Relaxed structures from a DFT study of interstitial C near the interface of Si4O5N2 on Si(001)

They can include metastable forms and reference structures, such as a clean host or a free molecule. Learned potentials proposed many of the starting structures, and made any amorphous part.

A periodic cell (CH6N22O54Si154, charge -2), relaxed in r2SCAN:
237
Lattice="11.5491 0 0 0 11.5491 0 -0.5436 -0.5228 28.8671" pbc="T T T"
O 10.873 7.232 0.198
Si 2.269 3.192 0.348
O 4.77 6.066 0.33
O 0.396 11.283 0.328
O 3.298 11.247 0.395
Si 10.307 11.402 0.53
Si 9.305 3.869 0.621
Si 4.44 7.608 0.637
Si 5.165 3.165 0.699
Si 4.946 11.245 0.662
Si 9.437 7.402 1.053
C 2.43 4.688 1.219
Si 2.17 7.765 1.171
Si 1.831 11.32 1.2
Si 4.19 5.044 1.518
Si 9.554 1.794 1.831
O 5.549 8.039 1.755
Si 9.542 9.561 1.982
Si 5.521 1.472 2.16
Si 1.806 1.803 2.175
Si 9.199 5.518 2.337
Si 1.667 5.833 2.344
Si 5.565 9.61 2.269
Si 1.796 9.525 2.546
Si 7.598 1.757 3.309
Si 11.358 1.902 3.401
Si 7.116 5.614 3.385
Si 7.618 9.614 3.432
Si 11.227 5.635 3.518
Si 3.676 1.824 3.574
Si 11.291 9.505 3.591
Si 3.614 5.783 3.655
Si 3.745 9.645 3.774
Si 7.522 3.739 4.739
Si 7.539 7.549 4.73
Si 7.589 -0.057 4.825
Si 11.345 -0.033 4.814
Si 11.362 3.738 4.881
Si 3.699 3.788 4.882
Si 11.319 7.555 4.896
Si 3.672 0.009 5.035
Si 3.791 7.662 5.002
Si 1.688 -0.068 6.242
Si 5.671 -0.06 6.237
Si 9.468 -0.065 6.23
Si 1.76 3.727 6.224
Si 5.652 3.713 6.196
Si 9.409 3.703 6.195
Si 1.756 7.589 6.207
Si 9.395 7.593 6.215
Si 5.73 7.638 6.264
Si 1.721 9.53 7.548
Si 1.731 1.825 7.608
Si 5.636 1.829 7.604
Si 9.454 1.824 7.615
Si 9.429 5.65 7.559
Si 1.757 5.666 7.577
Si 5.657 5.66 7.557
Si 9.451 9.534 7.564
Si 5.653 9.559 7.598
Si 3.686 1.788 8.924
Si 3.709 5.666 8.918
Si 11.368 5.663 8.93
Si 3.663 9.541 8.882
Si 11.377 9.537 8.928
Si -0.168 1.804 8.972
Si 7.535 1.803 8.974
Si 7.538 5.657 8.96
Si 7.555 9.562 8.962
Si -0.151 -0.122 10.339
Si 3.67 -0.129 10.296
Si -0.158 3.728 10.3
Si 3.694 3.711 10.266
Si 7.529 3.723 10.3
Si -0.157 7.62 10.272
Si 3.671 7.632 10.252
Si 7.538 7.618 10.283
Si 7.536 -0.103 10.365
Si 1.785 3.687 11.644
Si 5.602 3.718 11.644
Si 9.453 3.678 11.625
Si 9.476 7.636 11.622
Si 5.59 7.69 11.61
Si 1.784 -0.141 11.707
Si 5.569 -0.126 11.684
Si 9.477 -0.114 11.704
Si 1.762 7.587 11.654
Si 9.495 5.649 12.844
Si 5.543 5.731 12.856
Si 5.569 1.79 13.032
Si 1.772 5.618 12.966
Si 1.763 1.785 13.07
Si 9.461 1.799 13.067
Si 1.818 9.481 13.083
Si 5.624 9.546 13.116
Si 9.463 9.517 13.071
Si 7.526 5.806 14.041
Si -0.199 5.469 14.248
Si 3.705 5.699 14.322
Si -0.168 1.734 14.445
Si 7.495 1.751 14.383
Si -0.141 9.435 14.396
Si 3.684 1.835 14.452
Si 3.722 9.468 14.53
Si 7.573 9.634 14.508
Si 7.343 3.888 15.28
Si -0.114 7.387 15.536
Si 7.543 7.567 15.604
Si -0.181 -0.223 15.801
Si 3.735 -0.096 15.811
Si -0.245 3.639 15.826
Si 3.626 3.829 15.758
Si 3.745 7.494 15.893
Si 7.639 -0.011 16.036
Si 9.091 3.88 16.729
Si 5.641 4.46 16.802
Si 9.502 7.093 16.786
Si 1.691 6.902 16.94
Si 1.746 0.171 17.024
Si 5.794 6.809 16.96
H 1.739 1.669 17.061
Si 1.71 4.397 17.06
Si 5.599 -0.058 17.27
N 9.308 5.436 17.423
Si 9.685 -0.044 17.466
O 8.333 2.76 17.74
O 5.396 10.104 18.198
O 6.075 3.954 18.346
O 1.364 7.853 18.252
N 5.667 1.351 18.356
N 9.79 7.635 18.428
O 10.256 1.118 18.512
O 1.971 3.723 18.543
O 6.3 6.957 18.523
O 9.47 10.234 18.46
Si 6.931 2.588 18.561
Si 9.723 6.006 18.96
Si 1.849 -0.063 19.356
Si 9.389 8.937 19.425
O 11.155 5.447 19.476
Si 4.446 9.934 19.531
N 3.574 -0.111 19.557
O 3.425 8.666 19.555
Si 4.558 1.317 19.706
Si 1.817 8.374 19.708
N 1.056 1.486 19.943
Si 7.156 7.037 19.901
Si 10.877 1.327 20.015
O 7.452 2.268 20.049
Si 1.935 3.035 20.012
N 7.807 8.643 20.02
N 8.511 5.91 20.14
N 1.203 9.991 20.089
N 3.508 2.511 20.506
O 1.377 7.096 20.699
O 7.593 -0.341 20.802
Si 0.463 5.693 20.841
O 10.372 9.031 20.765
O 5.419 9.697 20.801
O 10.602 -0.002 20.882
O 10.15 2.509 20.86
H 6.158 6.806 20.945
O 1.351 4.285 20.975
Si 7.023 9.717 21.078
N 5.394 1.122 21.238
Si 7.072 1.153 21.183
Si -0.111 10.202 21.193
Si 9.034 5.637 21.757
H 2.91 0.49 21.993
Si 3.913 1.557 21.979
N 10.773 5.852 22.056
Si 9.264 2.65 22.241
O 8.646 4.139 22.231
O 7.99 1.646 22.415
O 8.101 6.688 22.56
O 7.314 9.248 22.61
O 0.47 10.394 22.697
Si 7.226 7.797 23.344
O 5.635 7.423 23.377
O 4.065 1.951 23.532
O 10.202 2.351 23.504
H 1.254 4.69 23.807
Si 10.976 6.136 23.76
O 10.798 7.721 24.093
Si 0.99 10.884 24.187
O 2.53 -0.128 24.255
O 3.214 8.063 24.336
H 7.097 4.337 24.364
N 0.877 5.45 24.358
O 9.639 5.516 24.459
O 0.096 0.577 24.715
Si 4.699 7.501 24.704
Si 3.605 0.978 24.795
Si 10.456 1.655 24.947
N 7.827 7.73 24.941
N 0.861 9.463 25.127
N 7.105 4.954 25.163
Si 8.387 6.065 25.343
O 4.904 0.243 25.416
O 4.599 6.012 25.367
Si 10.899 8.72 25.379
Si 2.191 8.491 25.549
O 9.781 9.876 25.464
O 9.183 0.861 25.55
O 2.953 2.008 25.82
N 5.36 8.615 25.833
O 10.762 2.876 25.938
Si 1.38 5.527 26.03
N 7.263 10.524 26.043
Si 7.041 8.807 26.064
Si 5.726 5.125 26.168
O 1.83 7.073 26.255
Si 8.89 10.986 26.266
O 2.514 4.444 26.419
O 2.95 9.454 26.585
Si 5.93 -0.082 26.661
N 5.125 3.62 26.723
O 10.883 7.864 26.742
Si 3.434 3.164 26.873
N 0.024 5.218 27.047
N 8.867 6.125 26.964
Si 4.418 9.152 27.166
O 6.534 1.295 27.251
Si -0.402 3.567 27.357
O 6.279 6.008 27.426
Si 10.46 6.46 27.47
O 7.441 8.346 27.571
O 9.237 11.016 27.849
O 0.731 2.571 27.912
Si 6.133 2.753 27.9
N 5.08 10.569 27.887
Si 7.615 6.759 27.982
O 4.263 7.961 28.206
N 3.268 2.428 28.421
O 7.518 3.433 28.399
O 10.015 3.607 28.49
H 1.071 7.451 28.684

A periodic cell (CH6N22O54Si154, charge -1, net moment 1 μB), relaxed in r2SCAN:
237
Lattice="11.5491 0 0 0 11.5491 0 -0.5436 -0.5228 28.8671" pbc="T T T"
O 10.937 7.312 0.135
O 3.302 11.326 0.346
O 0.392 11.357 0.335
Si 2.218 3.782 0.411
Si 10.301 11.422 0.509
Si 9.353 3.83 0.565
O 5.298 6.007 0.613
Si 4.587 7.466 0.635
Si 4.944 11.251 0.635
Si 5.196 3.291 0.788
Si 2.271 7.227 0.752
C 1.851 5.452 0.935
Si 9.506 7.436 0.997
Si 1.846 11.345 1.161
Si 9.56 1.791 1.829
O 5.462 8.056 1.881
Si 9.549 9.567 1.964
Si 5.474 1.474 2.124
Si 1.828 2.018 2.135
Si 5.45 5.212 2.078
Si 9.387 5.513 2.243
Si 1.805 9.201 2.235
Si 5.494 9.651 2.297
Si 1.707 5.206 2.694
Si 7.569 1.724 3.264
Si 11.377 1.903 3.398
Si 7.385 5.586 3.44
Si 7.595 9.634 3.382
Si 11.373 9.434 3.483
Si 3.656 1.79 3.585
Si 3.739 5.625 3.696
Si 11.231 5.597 3.704
Si 3.61 9.547 3.695
Si 7.489 7.608 4.725
Si 11.374 11.456 4.742
Si 7.566 -0.075 4.807
Si 7.495 3.634 4.766
Si 11.298 7.583 4.929
Si 3.591 -0.08 4.974
Si 3.734 3.683 4.983
Si 11.31 3.661 4.97
Si 3.72 7.589 4.975
Si 1.657 -0.1 6.241
Si 9.474 -0.109 6.17
Si 1.723 7.557 6.236
Si 5.662 7.59 6.246
Si 9.357 7.573 6.214
Si 5.615 11.424 6.181
Si 5.662 3.645 6.274
Si 1.742 3.689 6.259
Si 9.365 3.657 6.251
Si 5.624 1.731 7.614
Si 9.422 1.748 7.616
Si 1.716 1.781 7.623
Si 1.733 5.633 7.601
Si 5.646 5.628 7.574
Si 9.398 5.63 7.571
Si 1.699 9.505 7.556
Si 5.619 9.52 7.58
Si 9.41 9.517 7.553
Si 3.671 1.748 8.932
Si 3.691 5.637 8.929
Si 11.341 5.635 8.943
Si 3.641 9.512 8.885
Si 11.344 9.504 8.92
Si 7.515 1.722 8.987
Si 11.355 1.773 8.972
Si 7.519 5.635 8.979
Si 7.52 9.533 8.957
Si -0.182 -0.155 10.337
Si 3.652 -0.162 10.306
Si -0.186 3.695 10.303
Si 3.678 3.677 10.267
Si 7.508 3.674 10.286
Si -0.184 7.597 10.279
Si 3.653 7.605 10.259
Si 7.518 7.598 10.293
Si 7.509 -0.156 10.391
Si 9.426 3.644 11.626
Si 1.764 3.659 11.64
Si 5.587 3.686 11.641
Si 9.454 7.616 11.635
Si 5.571 7.67 11.62
Si 1.757 -0.168 11.704
Si 5.543 -0.155 11.701
Si 9.456 -0.149 11.715
Si 1.74 7.565 11.657
Si 9.471 5.619 12.843
Si 5.529 5.702 12.852
Si 5.55 1.768 13.038
Si 1.749 5.591 12.963
Si 1.741 1.761 13.07
Si 9.439 1.77 13.073
Si 1.799 9.461 13.087
Si 5.603 9.523 13.131
Si 9.446 9.493 13.089
Si 7.508 5.783 14.045
Si -0.22 5.441 14.248
Si 3.686 5.678 14.313
Si 7.474 1.731 14.391
Si -0.154 9.416 14.404
Si -0.187 1.714 14.45
Si 3.664 1.818 14.452
Si 3.702 9.457 14.54
Si 7.551 9.625 14.522
Si 7.322 3.867 15.287
Si -0.128 7.363 15.53
Si 7.524 7.553 15.6
Si -0.187 -0.241 15.807
Si 3.727 -0.102 15.822
Si -0.267 3.618 15.838
Si 3.603 3.815 15.754
Si 3.727 7.475 15.883
Si 7.62 -0.016 16.056
Si 9.065 3.865 16.742
Si 5.617 4.45 16.8
Si 9.485 7.087 16.777
Si 1.678 6.884 16.934
Si 1.739 0.172 17.028
H 1.721 1.67 17.047
Si 5.774 6.801 16.954
Si 1.695 4.381 17.066
Si 5.581 -0.049 17.302
N 9.284 5.431 17.41
Si 9.678 -0.049 17.468
O 8.304 2.76 17.769
O 1.362 7.859 18.229
O 5.372 10.106 18.211
O 6.04 3.955 18.347
N 5.649 1.345 18.407
N 9.78 7.631 18.418
O 10.249 1.114 18.511
O 1.979 3.709 18.546
O 6.277 6.968 18.514
O 9.471 10.23 18.461
Si 6.9 2.599 18.591
Si 9.706 6.002 18.944
Si 1.843 -0.06 19.36
O 11.143 5.436 19.442
Si 9.388 8.932 19.423
N 3.561 -0.11 19.601
O 3.416 8.664 19.561
Si 4.433 9.934 19.551
Si 1.806 8.375 19.689
Si 4.541 1.315 19.768
N 1.046 1.485 19.946
Si 7.139 7.048 19.889
Si 10.867 1.324 20.015
Si 1.925 3.033 20.022
N 7.8 8.653 20.01
O 7.404 2.313 20.092
N 8.488 5.911 20.118
N 1.187 9.989 20.065
N 3.491 2.521 20.55
O 1.365 7.094 20.671
O 7.565 -0.31 20.78
O 10.131 2.511 20.844
Si 0.45 5.695 20.806
O 10.369 9.031 20.766
O 5.416 9.697 20.813
O 10.598 -0.001 20.894
H 6.148 6.818 20.939
O 1.329 4.287 20.967
Si 7.023 9.738 21.065
Si 7.049 1.174 21.212
Si -0.108 10.203 21.186
N 5.371 1.138 21.312
Si 9.022 5.645 21.728
Si 3.891 1.6 22.047
N 10.755 5.873 22.006
H 2.892 0.528 22.062
Si 9.253 2.664 22.227
O 8.633 4.153 22.22
O 7.992 1.65 22.432
O 8.114 6.71 22.54
O 7.346 9.285 22.598
O 0.526 10.399 22.673
Si 7.258 7.832 23.32
O 5.67 7.456 23.356
O 10.205 2.388 23.485
O 4.005 2.024 23.61
H 1.214 4.66 23.693
Si 10.987 6.167 23.695
O 10.846 7.753 24.048
N 0.89 5.444 24.244
Si 1.028 10.907 24.163
O 2.55 -0.079 24.328
H 7.133 4.377 24.301
O 3.269 8.126 24.312
O 9.667 5.549 24.423
O 0.097 0.58 24.653
Si 4.737 7.527 24.68
Si 3.626 1.02 24.879
Si 10.481 1.667 24.905
N 7.866 7.759 24.917
N 7.145 4.966 25.121
N 0.908 9.497 25.115
O 4.635 6.031 25.336
Si 8.418 6.091 25.305
Si 10.936 8.76 25.33
O 4.946 0.249 25.409
O 9.815 9.917 25.419
O 9.206 0.902 25.548
Si 2.226 8.507 25.519
N 5.403 8.613 25.833
O 10.888 2.852 25.896
Si 1.375 5.53 25.905
Si 7.084 8.826 26.047
N 7.291 10.546 26.036
O 3.06 1.96 26.051
Si 5.772 5.143 26.123
O 1.822 7.065 26.124
Si 8.92 11.013 26.237
O 2.534 4.477 26.316
Si 5.947 -0.087 26.666
N 5.159 3.663 26.733
O 10.904 7.918 26.699
O 2.979 9.344 26.667
Si 3.459 3.282 26.934
N 0.016 5.253 26.927
N 8.905 6.145 26.928
Si 4.477 9.085 27.192
O 6.503 1.295 27.305
Si -0.37 3.611 27.29
O 6.328 6.033 27.372
Si 10.499 6.507 27.404
O 7.493 8.367 27.555
O 9.257 11.033 27.826
O 0.831 2.766 27.946
Si 6.123 2.77 27.919
Si 7.659 6.774 27.94
N 5.104 10.537 27.887
O 4.433 7.881 28.248
O 7.503 3.445 28.44
O 9.986 3.552 28.355
H 1.292 7.356 28.368
N 3.256 2.958 28.62

A periodic cell (CH6N22O54Si154, charge -1, net moment 1 μB), relaxed in r2SCAN:
237
Lattice="11.5491 0 0 0 11.5491 0 -0.5436 -0.5228 28.8671" pbc="T T T"
O 10.854 7.395 0.126
O 0.388 11.315 0.308
O 3.29 11.276 0.335
Si 10.299 11.408 0.515
Si 9.327 3.85 0.562
O 5.076 6.025 0.557
Si 4.484 7.529 0.627
Si 4.932 11.244 0.63
Si 5.314 3.243 0.791
Si 2.44 3.49 0.767
Si 2.162 7.796 0.91
Si 9.425 7.474 1.003
Si 1.833 11.333 1.156
Si 9.565 1.796 1.809
Si 1.187 5.909 1.792
O 5.463 8.052 1.826
Si 5.501 5.222 1.974
Si 9.509 9.594 1.977
Si 5.504 1.44 2.143
C 2.484 4.729 2.057
Si 1.854 1.781 2.219
Si 9.334 5.542 2.229
Si 5.483 9.639 2.287
Si 1.785 9.468 2.443
Si 7.593 1.708 3.267
Si 3.638 5.282 3.338
Si 11.373 1.91 3.381
Si 7.352 5.616 3.378
Si 7.566 9.64 3.392
Si 11.235 5.749 3.538
Si 11.288 9.504 3.54
Si 3.696 1.659 3.632
Si 3.664 9.499 3.765
Si 7.492 3.659 4.708
Si 3.591 7.346 4.727
Si 7.439 7.599 4.702
Si 7.563 -0.076 4.822
Si 11.337 -0.039 4.779
Si 11.394 3.776 4.812
Si 3.728 3.607 4.944
Si 11.229 7.614 4.923
Si 3.637 11.393 5.057
Si 9.423 3.724 6.127
Si 5.529 7.49 6.109
Si 1.65 -0.113 6.241
Si 9.455 -0.091 6.197
Si 5.665 3.634 6.227
Si 1.744 3.686 6.211
Si 1.698 7.524 6.155
Si 9.299 7.584 6.205
Si 5.644 11.4 6.231
Si 5.627 5.605 7.535
Si 9.393 5.635 7.538
Si 5.571 9.427 7.514
Si 1.689 9.466 7.513
Si 5.628 1.74 7.605
Si 1.706 1.786 7.596
Si 9.436 1.818 7.557
Si 1.724 5.627 7.56
Si 9.388 9.517 7.55
Si 3.664 1.754 8.91
Si 11.349 1.779 8.947
Si 3.678 5.629 8.901
Si 7.508 5.625 8.943
Si 11.337 5.63 8.914
Si 3.622 9.493 8.859
Si 7.477 9.489 8.916
Si 11.338 9.48 8.894
Si 7.531 1.754 8.953
Si 3.647 7.594 10.244
Si -0.188 -0.165 10.302
Si 3.645 -0.168 10.273
Si 7.496 -0.164 10.328
Si -0.189 3.695 10.286
Si 3.67 3.677 10.253
Si 7.503 3.681 10.276
Si -0.185 7.583 10.265
Si 7.518 7.578 10.278
Si 9.424 3.643 11.613
Si 1.759 3.659 11.629
Si 5.581 3.687 11.628
Si 1.738 7.559 11.65
Si 9.454 7.603 11.624
Si 5.569 7.661 11.605
Si 1.752 -0.171 11.68
Si 5.543 -0.151 11.667
Si 9.442 -0.168 11.675
Si 9.474 5.612 12.84
Si 5.528 5.698 12.847
Si 5.55 1.764 13.022
Si 9.434 1.754 13.046
Si 1.751 5.587 12.959
Si 1.74 1.755 13.054
Si 1.797 9.463 13.078
Si 5.608 9.525 13.109
Si 9.447 9.489 13.075
Si 7.509 5.776 14.04
Si -0.217 5.441 14.245
Si 3.69 5.672 14.312
Si -0.19 1.708 14.434
Si 7.476 1.724 14.38
Si 3.665 1.814 14.441
Si -0.156 9.422 14.404
Si 3.709 9.458 14.528
Si 7.554 9.622 14.514
Si 7.331 3.86 15.286
Si -0.122 7.364 15.529
Si 7.531 7.547 15.594
Si -0.182 -0.23 15.818
Si 3.739 -0.101 15.819
Si -0.259 3.614 15.828
Si 3.615 3.807 15.754
Si 3.737 7.472 15.878
Si 7.632 -0.016 16.057
Si 9.077 3.86 16.741
Si 5.63 4.44 16.808
Si 9.492 7.081 16.776
Si 1.688 6.877 16.93
Si 1.753 0.173 17.031
Si 5.787 6.794 16.956
H 1.735 1.672 17.052
Si 1.705 4.369 17.067
Si 5.594 -0.046 17.305
N 9.296 5.425 17.416
Si 9.692 -0.029 17.496
O 8.32 2.756 17.773
O 1.378 7.843 18.234
O 5.379 10.104 18.206
N 5.674 1.338 18.427
O 6.059 3.947 18.355
N 9.786 7.628 18.417
O 6.298 6.966 18.515
O 9.494 10.233 18.471
O 10.245 1.125 18.566
Si 6.925 2.593 18.608
O 1.983 3.7 18.552
Si 9.716 6 18.95
Si 1.86 -0.061 19.366
Si 9.404 8.93 19.425
O 11.149 5.435 19.461
Si 4.446 9.933 19.549
N 3.579 -0.109 19.612
O 3.433 8.66 19.562
Si 1.823 8.367 19.69
Si 4.565 1.314 19.787
Si 7.155 7.053 19.892
N 1.062 1.477 19.968
Si 1.941 3.029 20.032
N 7.815 8.658 20.015
Si 10.884 1.317 20.068
O 7.444 2.31 20.108
N 8.504 5.914 20.131
N 1.204 9.982 20.06
N 3.507 2.518 20.562
O 1.377 7.091 20.68
O 7.587 -0.306 20.812
Si 0.462 5.691 20.821
O 10.392 9.01 20.764
O 5.432 9.704 20.81
O 10.615 -0.024 20.919
H 6.16 6.826 20.941
O 10.193 2.487 20.964
O 1.347 4.287 20.975
Si 7.036 9.741 21.071
Si 7.085 1.184 21.241
Si -0.086 10.18 21.187
N 5.401 1.158 21.334
Si 9.034 5.641 21.741
N 10.772 5.857 22.035
H 2.934 0.512 22.074
Si 3.91 1.604 22.064
O 8.643 4.153 22.243
Si 9.287 2.675 22.327
O 8.03 1.645 22.472
O 8.114 6.697 22.553
O 7.337 9.272 22.603
O 0.56 10.367 22.669
Si 7.245 7.818 23.32
O 5.655 7.437 23.36
O 3.988 2.042 23.627
O 10.178 2.5 23.658
Si 10.987 6.173 23.725
H 1.299 4.758 23.754
O 10.817 7.769 24.023
Si 1.03 10.896 24.158
O 2.543 -0.072 24.338
H 7.091 4.391 24.305
N 0.883 5.475 24.333
O 3.236 8.092 24.325
O 9.669 5.556 24.462
O 0.085 0.572 24.607
Si 4.717 7.514 24.682
Si 3.602 1.039 24.896
N 7.853 7.756 24.916
Si 10.554 1.697 25.018
N 7.12 4.964 25.136
N 0.892 9.491 25.118
O 4.608 6.019 25.342
Si 8.394 6.09 25.315
Si 10.911 8.771 25.307
O 4.927 0.275 25.423
O 9.806 9.943 25.402
Si 2.213 8.511 25.539
O 9.269 0.947 25.664
N 5.388 8.619 25.817
Si 1.377 5.559 25.997
Si 7.069 8.837 26.028
N 7.291 10.557 26.006
O 3.014 1.975 26.066
O -0.391 2.743 26.085
Si 5.742 5.137 26.14
O 1.844 7.091 26.23
Si 8.919 11.023 26.252
O 2.505 4.478 26.436
O 2.98 9.414 26.624
Si 5.951 -0.082 26.652
O 10.868 7.909 26.662
N 5.138 3.65 26.751
N 8.859 6.147 26.941
Si 3.445 3.259 27
N 0.013 5.289 27.02
Si 4.46 9.108 27.172
O 6.557 1.294 27.256
Si -0.296 3.644 27.44
O 6.282 6.036 27.389
Si 10.444 6.531 27.41
O 7.456 8.382 27.542
O 9.223 10.972 27.843
Si 6.154 2.75 27.886
Si 7.608 6.793 27.941
N 5.109 10.544 27.882
O 4.35 7.887 28.204
O 9.933 3.545 28.322
O 0.847 3.053 28.381
O 7.499 3.477 28.409
H 1.143 7.786 28.476
N 3.324 2.826 28.668

A periodic cell (CH6N22O54Si154, charge -1, net moment 1 μB), relaxed in r2SCAN:
237
Lattice="11.5491 0 0 0 11.5491 0 -0.5436 -0.5228 28.8671" pbc="T T T"
O 10.878 7.232 0.197
Si 2.268 3.194 0.334
O 4.732 6.034 0.342
O 0.403 11.321 0.33
O 3.306 11.262 0.382
Si 10.305 11.415 0.523
Si 9.298 3.874 0.618
Si 4.459 7.598 0.622
Si 5.158 3.147 0.7
Si 4.958 11.229 0.652
Si 9.436 7.412 1.041
C 2.413 4.707 1.246
Si 2.199 7.763 1.151
Si 1.843 11.338 1.175
Si 4.247 5.041 1.585
O 5.559 8.017 1.747
Si 9.555 1.802 1.826
Si 9.543 9.568 1.972
Si 5.533 1.453 2.156
Si 1.833 1.822 2.206
Si 9.182 5.529 2.322
Si 5.57 9.593 2.261
Si 1.65 5.857 2.399
Si 1.791 9.526 2.533
Si 7.606 1.755 3.309
Si 11.356 1.913 3.404
Si 7.108 5.606 3.379
Si 7.62 9.613 3.425
Si 11.191 5.642 3.53
Si 3.71 1.811 3.596
Si 11.286 9.508 3.584
Si 3.62 5.777 3.695
Si 3.746 9.637 3.763
Si 7.523 3.735 4.739
Si 7.53 7.547 4.722
Si 7.589 -0.061 4.821
Si 11.349 -0.032 4.811
Si 11.365 3.744 4.888
Si 3.715 3.772 4.915
Si 11.313 7.564 4.904
Si 3.675 -0.008 5.045
Si 3.777 7.671 5.019
Si 1.687 -0.071 6.245
Si 5.677 -0.067 6.24
Si 9.469 -0.065 6.224
Si 1.76 3.725 6.235
Si 5.67 3.708 6.216
Si 9.408 3.706 6.197
Si 1.743 7.588 6.222
Si 9.383 7.59 6.214
Si 5.729 7.632 6.265
Si 1.733 1.82 7.614
Si 5.638 1.819 7.612
Si 9.454 1.823 7.612
Si 1.758 5.664 7.589
Si 5.66 5.659 7.567
Si 9.428 5.65 7.563
Si 1.717 9.531 7.556
Si 9.448 9.534 7.561
Si 5.649 9.555 7.601
Si 3.687 1.786 8.929
Si 3.711 5.664 8.926
Si 11.366 5.66 8.936
Si 3.661 9.539 8.886
Si 11.371 9.533 8.93
Si -0.17 1.803 8.973
Si 7.538 1.799 8.976
Si 7.542 5.657 8.967
Si 7.554 9.558 8.963
Si -0.155 -0.125 10.34
Si 3.669 -0.131 10.299
Si -0.16 3.724 10.303
Si 3.694 3.708 10.27
Si 7.529 3.72 10.302
Si -0.157 7.617 10.276
Si 3.671 7.63 10.257
Si 7.54 7.617 10.288
Si 7.535 -0.107 10.365
Si 1.784 3.684 11.646
Si 5.602 3.715 11.646
Si 9.452 3.675 11.628
Si 9.477 7.634 11.627
Si 5.591 7.689 11.613
Si 1.781 -0.144 11.707
Si 5.569 -0.128 11.685
Si 9.475 -0.118 11.705
Si 1.761 7.585 11.657
Si 9.494 5.647 12.846
Si 5.542 5.729 12.856
Si 5.568 1.789 13.033
Si 1.771 5.615 12.967
Si 1.761 1.782 13.071
Si 9.459 1.796 13.069
Si 1.817 9.48 13.084
Si 5.624 9.544 13.118
Si 9.463 9.515 13.074
Si 7.526 5.805 14.042
Si -0.199 5.466 14.249
Si 3.704 5.697 14.322
Si -0.17 1.731 14.446
Si 7.493 1.749 14.384
Si -0.141 9.434 14.397
Si 3.683 1.833 14.452
Si 3.721 9.467 14.53
Si 7.572 9.634 14.509
Si 7.341 3.887 15.28
Si -0.115 7.385 15.534
Si 7.541 7.567 15.603
Si -0.18 -0.225 15.801
Si 3.735 -0.097 15.812
Si -0.246 3.637 15.827
Si 3.624 3.828 15.757
Si 3.743 7.493 15.892
Si 7.639 -0.011 16.037
Si 9.09 3.879 16.728
Si 5.64 4.46 16.801
Si 9.5 7.094 16.783
Si 1.689 6.902 16.939
Si 1.746 0.171 17.024
Si 5.792 6.81 16.958
H 1.738 1.67 17.057
Si 1.709 4.397 17.059
Si 5.598 -0.057 17.271
N 9.307 5.437 17.419
Si 9.685 -0.044 17.465
O 8.331 2.759 17.738
O 1.362 7.854 18.249
O 5.395 10.104 18.196
O 6.074 3.955 18.343
N 5.668 1.352 18.356
N 9.789 7.635 18.424
O 10.257 1.118 18.509
O 1.971 3.724 18.541
O 6.296 6.959 18.52
O 9.468 10.234 18.457
Si 6.93 2.59 18.561
Si 9.722 6.007 18.956
Si 1.849 -0.061 19.356
Si 9.388 8.937 19.423
O 11.155 5.447 19.472
Si 4.445 9.935 19.53
N 3.574 -0.109 19.558
O 3.424 8.667 19.552
Si 4.558 1.318 19.707
Si 1.816 8.375 19.704
N 1.056 1.487 19.942
Si 7.154 7.038 19.897
Si 10.877 1.328 20.012
O 7.451 2.272 20.05
Si 1.935 3.037 20.011
N 7.806 8.643 20.017
N 8.509 5.91 20.135
N 1.202 9.993 20.086
N 3.508 2.513 20.506
O 1.376 7.098 20.696
O 7.592 -0.339 20.8
Si 0.465 5.694 20.834
O 10.371 9.032 20.763
O 5.418 9.698 20.8
O 10.603 0.001 20.883
O 10.15 2.512 20.855
H 6.16 6.806 20.945
O 1.351 4.287 20.973
Si 7.022 9.719 21.072
N 5.393 1.124 21.241
Si 7.072 1.155 21.182
Si -0.112 10.204 21.188
Si 9.034 5.635 21.748
H 2.907 0.496 21.998
Si 3.912 1.562 21.977
N 10.772 5.853 22.051
Si 9.263 2.65 22.233
O 8.647 4.14 22.232
O 7.992 1.646 22.415
O 8.107 6.683 22.564
O 7.313 9.249 22.607
O 0.469 10.391 22.695
Si 7.229 7.797 23.333
O 5.639 7.416 23.372
O 4.063 1.955 23.535
O 10.206 2.353 23.498
Si 10.975 6.138 23.75
H 1.264 4.701 23.791
O 10.799 7.722 24.093
Si 0.99 10.883 24.179
O 2.531 -0.13 24.26
O 3.214 8.063 24.335
H 7.089 4.358 24.352
N 0.877 5.45 24.352
O 9.648 5.515 24.466
O 0.097 0.574 24.715
Si 4.7 7.502 24.693
Si 3.606 0.978 24.79
Si 10.458 1.654 24.933
N 7.831 7.734 24.934
N 0.863 9.465 25.128
N 7.109 4.956 25.165
Si 8.391 6.072 25.334
O 4.903 0.247 25.422
O 4.6 6.017 25.371
Si 10.901 8.723 25.374
O 9.184 0.869 25.55
Si 2.19 8.491 25.545
O 9.781 9.878 25.464
O 2.955 2.005 25.827
N 5.364 8.618 25.82
O 10.773 2.871 25.932
Si 1.374 5.531 26.017
N 7.265 10.531 26.042
Si 7.045 8.812 26.052
Si 5.731 5.133 26.164
O 1.828 7.072 26.254
Si 8.893 10.992 26.258
O 2.508 4.449 26.427
O 2.949 9.44 26.598
Si 5.931 -0.084 26.659
N 5.125 3.627 26.722
O 10.886 7.87 26.744
Si 3.438 3.174 26.855
N 0.024 5.221 27.048
N 8.866 6.13 26.96
Si 4.426 9.14 27.154
O 6.518 1.294 27.273
Si -0.422 3.576 27.343
O 6.275 6.001 27.439
Si 10.457 6.467 27.464
O 7.434 8.35 27.563
O 9.241 11.024 27.845
O 0.706 2.587 27.937
Si 6.127 2.761 27.895
N 5.085 10.556 27.885
Si 7.613 6.766 27.973
O 4.284 7.935 28.188
N 3.26 2.465 28.42
O 7.502 3.438 28.411
O 9.998 3.616 28.478
H 1.076 7.377 28.671
